Simulation summary

[HSE06 on r2SCAN+rVV10 geometries] antipolar orthorhombic (Pbca) Hf0.5Zr0.5O2 with Al on 18.8% of the cation sites and compensating vacancies on 4.69% of the O sites, stress-free, one quasi-random Hf13Zr13Al6O61 cell (remark: not checked against measurements): computed band-gap energy (counting any defect levels) = 5.13 eV
[r2SCAN+rVV10] MoO2Cl2 on an a-HfO2 slab with a surface density of 6.7 F per nm², molecularly adsorbed at 0.84 per nm² (remark: not checked against measurements; one small patch, and a learned potential made the glass; the surface is metastable, as it has a lower form; at best metastable, as a reacted form is lower in r2SCAN+rVV10): binding energy to the surface (negative if bound) = -1.47 eV
[r2SCAN + SOC + Boltzmann transport] α-LiBi (remark: the same calculation in r2SCAN missed its lab check): phonon-limited electrical resistivity along a at 673 K = 34.5 μΩ-cm, phonon-limited electrical resistivity along c at 673 K = 92.8 μΩ-cm, directionally averaged electron-phonon resistivity at 673 K = 43.6 μΩ-cm
[HSE] 2H-WSe2, Au incorporated on the W sublattice, using elemental reference phases for the atomic chemical potentials (remark: a hybrid suits this metal reservoir poorly; not checked against measurements): defect formation energy E^f for a mid-gap Fermi level = 5.77 eV, favoured charge state with the Fermi energy at the middle of the band gap = 0.00 e, defect formation energy of the +1 charge state for EF at the valence band edge = 5.54 eV, defect formation energy of the 0 charge state for EF at the valence band edge = 5.77 eV, defect formation energy of the -1 charge state for EF at the valence band edge = 6.65 eV, defect formation energy of the -2 charge state for EF at the valence band edge = 7.97 eV
[rev-vdW-DF2] interstitial S in the subsurface of Al/Ni-terminated NiAl(110), S: 1.4 at./nm², strongest-binding site 2.15–4.3 Å deep (remark: this method missed its lab check on pure metals; a whole plane shifted sideways, so it may depend on the slab's size; metastable, as a structure with a displaced host atom lies lower): S incorporation energy referenced to gaseous H2S minus H2 (negative means exothermic) = 2.89 eV, relative energy vs. surface S = 4.60 eV
[r²SCAN] Nb (No. 229), interstitial Si atom (remark: not checked against measurements): E_sol(Si) vs. bulk Si = 1.32 eV
[r²SCAN] amorphous In-Ga oxide (In:Ga = 1:1), O atom (bonded to 1 In and 2 Ga at 1.82 to 2.28 Å), defect-free, quenched sample 4 (remark: such values missed their lab check; a learned potential made the glass): C_Q (e²qQ/h) of ¹⁷O = 5.87 MHz, η (EFG) = 0.24
[optB88-vdW//rev-vdW-DF2] WF/W(110) (remark: the same calculation in rev-vdW-DF2 missed its lab check): reaction energy of formation from solid tungsten, gaseous HF and gaseous H2 = -0.66 eV
[ωB97M-V/SMD//B3LYP-D4] transition state in the aqueous oxidation of the Ge-H bond of Ge(GeH3)2(SiH3)-H (a cluster model of SiGe) by HO2⁻, 3 further explicit waters, etchant at 1 mol/L, one-step oxidation; at this point: Ge-O forms, H-O forms, Ge-H breaks and O-O breaks (remark: probably too high, as this functional overestimates saddles with a long O-O bond): WBI(Ge–H_leaving) = 0.62, central Ge atomic charge (IAO) = -0.01 e, IAO charge on the leaving H = 0.09 e, Wiberg bond index (WBI) for the incipient Ge–O bond = 0.16
[PBEsol + dilute-defect thermodynamics] lanthanum silicide LaSi2 (No. 141), 0.2 at% Si above stoichiometry (remark: the same calculation in r2SCAN missed its lab check on diffusion in compounds; a lower path may exist): in-plane (⟂ c) effective diffusion activation energy at 300 °C, La vacancy mechanism, including formation and migration terms = 3.56 eV, Q_eff for basal-plane diffusion via divacancies at 300 °C, E_f + Em = 3.49 eV, effective activation energy of diffusion perpendicular to the c axis at 300 °C, La interstitial mechanism, formation and migration included = 8.64 eV, effective activation energy of diffusion perpendicular to the c axis at 300 °C, Si interstitial mechanism, formation and migration included = 2.53 eV
[ωB97X-D3(BJ)] gaseous NbO2Cl, name: chlorodioxoniobium: distance from central Nb to ligand O = 1.697 Å, distance between Nb and Cl = 2.332 Å, θ_Cl-Nb-O = 116 °, O–Nb–O angle = 107 °
[optB88-vdW//r2SCAN+rVV10] amorphous Ta2O5 with 4.7×10¹⁴ OH/cm², reaction [C2H5O]* + Ru(EtCp)2 → EtCp* + [C2H5O]Ru(EtCp) (Ru(EtCp)2 = bis(ethylcyclopentadienyl)ruthenium) at a full inhibitor layer of ethanol (bound by EtOH + OH* → C2H5O* + H2O; 4.7 per nm²), A = 1.27 nm² per cell (remark: not checked against measurements; from a constrained structure, not a true saddle; one patch of a glass that a learned potential made; the products lie above the transition state; the slab has a lower form): ETS relative to the separated reactants = 1.86 eV
[r²SCAN] N at the coincidence interface of Mo(001) with TiN(001), one solute atom per 0.79 nm², matched at 8:9 surface cells, rotated by 45°, TiN strained by -0.7% and -0.7% (remark: not checked against measurements; an idealized interface, with no sites tried inside the TiN): fracture-surface segregation energy of an interstitial solute relative to bulk Mo, solute on the Mo side (negative if bound) = -2.96 eV
[r2SCAN on HSE06 geometries] α-quartz SiO2 (P3221), F on O's site next to interstitial F, charge -1, spin 1/2, about C1 symmetry, nucleus: O with 2 Si at 1.60 to 1.65 Å, 1.65 Å from the atom with the most spin (remark: this charge is never the stable one; in a test radical the isotropic part was over 25% off the all-electron value): isotropic part of the ¹⁷O hyperfine tensor = -64.8 MHz, uniaxial hyperfine constant b of the oxygen-17 nucleus (A∥ = a + 2b) = -16.3 MHz
[ωB97X-D3(BJ)] reactant-side complex (gas-phase ligand exchange, MoOCl4 + AlH(CH3)2 → MoH(O)Cl3 + Al(CH3)2Cl), total electron spin 0: ΔS with respect to the free reactants at 298 K and 1 bar = -179.4 J/(mol K), d(Mo–C) of the additional bond between the reactants = 2.62 Å, Mo-C Mayer bond order (extra bond between the reactants) = 0.40, Hirshfeld group charge Q of the atoms originating from the first reactant = 0.21 e
[transition-state theory on ωB97M-V//r2SCAN+rVV10] hydroxylated m-ZrO2(-111) with 4.5 bridging OH/nm², trimethoxy(propyl)silane adsorbed, in-plane cell area 1.33 nm², pressure of the gas 10 Pa (remark: not checked against measurements; includes a rearrangement of the surface): log10 θ_mol,eq (fractional, non-reactive) at 250 °C = 0.0
[r2SCAN+rVV10//rev-vdW-DF2] *AlHI → *AlH + *I over Cu(111) (remark: this method puts whole depositions too far uphill; an adsorbate has partly split): ΔEr (each adsorbed species calculated separately) = -0.06 eV
[scalar-relativistic PBE0] pair of neutral F and Ne atoms in vacuum, head-on impact, CM-frame energies, lowest electronic state obtained (remark: not checked against measurements): distance of closest approach at 1000 eV = 0.2946 Å, distance of closest approach at 3000 eV = 0.166 Å
[r2SCAN+rVV10] clean alpha-Al2O3 (0001), reaction NH3 → NH2* + H* (dissociative adsorption), A = 1.37 nm² per surface cell: zero-point energy correction to the activation energy from the adsorbed state = -0.10 eV, ZPE correction to the transition state energy, referenced to the separated reactants = 0.04 eV, ΔZPE_ads before reaction = 0.13 eV, ZPE correction to the reaction energy, separated reactants → product = 0.07 eV
[r²SCAN] β-Si3N4, interstitial Rh atom, net charge -1 e (remark: such values missed their lab check; the frozen core may make Si's shifts 10 to 20% too large): Si 2p binding energy shift relative to defect-free bulk in the initial-state approximation (single atom 2.5 Å from the defect centre) = -0.62 eV, Si 2p binding energy shift relative to defect-free bulk in the initial-state approximation (single atom 2.6 Å from the defect centre) = -0.47 eV, Si 2p binding energy shift relative to defect-free bulk in the initial-state approximation (single atom 2.7 Å from the defect centre) = -0.37 eV, initial-state Si 2p core-level shift (CLS) in binding energy vs. pristine bulk, mean over 2 atoms 3.0 Å from the defect centre = -0.43 eV, Si 2p binding energy shift relative to defect-free bulk in the initial-state approximation (single atom 3.1 Å from the defect centre) = -0.40 eV, initial-state Si 2p core-level shift (CLS) in binding energy vs. pristine bulk, mean over 2 atoms 3.9 Å from the defect centre = -0.50 eV
[PBE0-D3(BJ)//ωB97X-D3(BJ)] gas-phase ion-pair formation e⁻ + InMe(OSiH3) → In(OSiH3)⁺ + CH3⁻ + e⁻ (remark: not checked against measurements): 0 K thermochemical threshold energy = 9.77 eV
[r²SCAN] C lattice diffusion in face-centred cubic Ag (remark: this method missed its lab check): migration barrier of the interstitial C = 0.85 eV
[GGA-PBEsol] tetragonal (P42/nmc) Hf0.5Zr0.5O2 with La on 12.5% of the cation sites and Nb on 12.5% of the cation sites, stress-free, one quasi-random Hf12Zr12La4Nb4O64 cell (remark: the same calculation in r2SCAN+rVV10 missed its lab check): energy relative to the polar o-phase (Pca2_1) = -35.8 meV per formula unit
[GGA-PBEsol] manganese impurity at the CSL Σ5 (310)[001] symmetric tilt boundary in fcc iridium, one impurity atom per 0.94 nm² (remark: only its sign in r2SCAN was checked against measurements): ΔW_sep per solute atom (Rice-Wang), solute at the most stable site of either fracture surface, negative for embrittlement = -0.60 eV
[r2SCAN+rVV10] Si(001)-(2×1):H with rebonded SB steps, reaction Si2H6(g) + H* → Si2H5* + H2(g) (exchange with a surface group; the molecule's Si atom gives one of its own H atoms to the leaving group, and takes the surface's) at a surface Si atom that is rebonded to a step, A = 4.73 nm² per surface cell (remark: not checked against measurements): barrier height referenced to the adsorbed state = 2.14 eV, ETS relative to separated reactants = 1.76 eV, backward barrier from the adsorbed products = 2.12 eV, overall kinetic barrier for reaction and desorption (largest cumulative climb between any state and a later one) = 2.14 eV
[r2SCAN+rVV10] Ga replacing B next to a vacant N site in a free-standing h-BN monolayer (remark: a lower bound, as the guest's own compounds aren't counted; not checked against measurements): E_form (neutral, B-rich, solid Ga reservoir) = 5.67 eV, E_form (neutral, N-rich, solid Ga reservoir) = 5.67 eV
[ωB97M-V//ωB97X-D3(BJ)] gas-phase reaction HfCp2Cl2 + SiH(NH2)3 → HfHCp2Cl + SiCl(NH2)3, second reactant: a molecular model of a hydride on nitride; surface modeled: silicon nitride (remark: not checked against measurements): molar reaction enthalpy ΔrH at T = 298 K = 51.9 kJ mol⁻¹, free enthalpy of reaction ΔrG at 100 °C and 1 bar = 48.3 kJ mol⁻¹, free enthalpy of reaction ΔrG at 200 °C and 1 bar = 47.3 kJ mol⁻¹, free enthalpy of reaction ΔrG at 300 °C and 1 bar = 46.3 kJ mol⁻¹, free enthalpy of reaction ΔrG at 400 °C and 1 bar = 45.2 kJ mol⁻¹
[r2SCAN with HSE06 band edges] gallium phosphide GaP, C incorporated on the Ga sublattice, optimal growth conditions for doping, C at 0 eV and Ga at -1.05 eV on a chemical-potential scale where the pure elements are 0 (remark: not converged with the cell's size; not checked against measurements): defect formation energy of the -2 charge state for EF at the valence band edge = 7.52 eV
[r²SCAN] germanium (space group Fd-3m) with a substitutional lead concentration of 1.4×10²¹ atoms/cm³ (3.12 at.%), periodic charge-neutral doping, pristine r2SCAN lattice constants, SOC not included, using the L-valley conduction band edge (remark: the same calculation in HSE06 missed its lab check; other states lie between the host-like edges; the band edge that is followed isn't the host's outermost in this method): computed Δ(EC − EV) on doping for the host-like band edges = -0.073 eV
[ωB97M-V//r2SCAN+rVV10] hydrogen-covered (000-1) face of 4H-SiC with bilayer-high surface steps, reaction SiH3(g) + H* → SiH4(g) (abstraction by a radical) at a surface Si atom at a step's edge, A = 2.62 nm² per surface cell (remark: r2SCAN+rVV10 missed its lab check on barriers; a barrierless path may exist): barrier height referenced to the adsorbed state = 0.31 eV, ETS relative to separated reactants = 0.07 eV, backward barrier from the adsorbed products = 0.33 eV, overall kinetic barrier for reaction and desorption (largest cumulative climb between any state and a later one) = 0.31 eV
[RPBE//r2SCAN+rVV10] clean Si(001)-(2×1), reaction BH3(g) → BH2* + H* (dissociative adsorption; BH2 goes to the Si atom and H to the P atom) at the two atoms of one dimer (bare Si and bare P), A = 2.36 nm² per surface cell (remark: not checked against measurements): adsorption energy before reaction (negative if bound) = -1.23 eV, overall reaction energy, from the separated reactants to the product = -0.74 eV
[r2SCAN+rVV10] BH3 adsorbed on hydroxylated anatase TiO2(001), with 4.7 terminal OH per nm², coverage 0.78 per nm², intact (remark: not checked against measurements; the real surface's reconstruction is left out; counts from the monomer, though the vapour can be largely dimers; at best metastable, as a reacted form is lower in r2SCAN+rVV10): binding energy to the surface (negative if bound) = -1.26 eV